First-principles data

- polar orthorhombic (Pca21) HfO2 with Ca on 6.25% of the cation sites and compensating vacancies on 3.12% of the O sites, clamped to the polar phase's (111) plane at 0% biaxial strain, in its own lowest orientation, one quasi-random Hf30Ca2O62 cell: r²SCAN+rVV10 (remark: not checked against measurements) energy relative to the polar Pca21 film 0.0 meV per formula unit
- a shorted capacitor of polar (Pca21) Hf0.5Zr0.5O2 (001) between O-ended RuO2(100) electrodes, 8 cation planes thick, ordered alloy, rutile RuO2 strained to fit the film, abrupt single-domain model, polarization counted from cubic fluorite, with 1/2 H added for each outermost cation at its top interface, polarized toward the top interface, planes counted from the interface that the polarization points away from: r²SCAN+rVV10 (remark: not checked against measurements; an electrode reconstructed) mean cation Bader charge in cation plane 7 2.67 e, mean cation Bader charge in cation plane 8 2.62 e
- Si0.5Ge0.5(100)-(2×1), with one Cl on each dimer atom, one impact of a neutral 15 eV Ar atom, incident along the normal, aimed at a point 0.1 Å from the middle of the widest gap between the top atoms, on a line that passes 1.85 Å from Ge 1.2 Å below the top and 0.23 Å from Ge 2.5 Å below the top, slab at 0 K, depths below the host's highest atom, negative above it: r²SCAN molecular dynamics (remark: one trajectory, not a mean) depth of the projectile (at 48.1 fs) -0.68 Å, depth of the projectile (at 56.2 fs) -0.04 Å, depth of the projectile (at 71.6 fs) 0.80 Å, depth of the projectile (at 101.1 fs) 0.50 Å, depth of the projectile (at 155.1 fs) -1.48 Å, depth of the projectile (at 191.1 fs) -2.82 Å
- monoclinic HfO2, nearest-neighbor Al_Hf–Nb_Hf pair, charge -1, spin 1/2, about C1 symmetry, nucleus: O with 2 Hf at 2.04 to 2.11 Å and 1 Nb at 2.06 Å, 2.06 Å from the atom with the most spin: HSE principal ¹⁷O hyperfine value (smallest in size) 3.59 MHz, principal ¹⁷O hyperfine value (middle in size) 4.32 MHz, principal ¹⁷O hyperfine value (largest in size) -5.19 MHz, core-polarization part of the isotropic ¹⁷O hyperfine coupling 0.79 MHz